{"compound": "monoclinic zirconium oxide", "system": "fluorine–fluorine complex (F_O–F_O), charge +1, spin 1/2, on the O site with 3 Zr at a mean 2.09 Å and the O site with 3 Zr at a mean 2.09 Å, about C1 symmetry, nucleus: Zr with 7 O at 2.05 to 2.25 Å, 3.34 Å from the atom with the most spin", "method": "DD-PBE0 on HSE06 geometries", "remark": "hardly checked against measurements for such a metal; much of the isotropic part may be the PAW potential's error; the isotropic part is numerically unsure by about 3 MHz; the orbital term is left out, and may be large; the isotropic part lacks core polarization", "⁹¹Zr isotropic hyperfine coupling constant [MHz]": -6.66}